Calculated properties

O vacancy whose neighbors include 2 N in place of 2 O, near the interface of a-Al2O3 on a-InGaZnO4, depth in a-Al2O3 = 0.6 Å, relative to interface 1 by HISS (remark: one site in one model; shallow levels aren't counted; involves a charge at which two N have bonded as N2 or its anion; includes a wider rearrangement of the stack) → preferred charge state for a Fermi level at the valence band top of amorphous InGaZnO4 6 e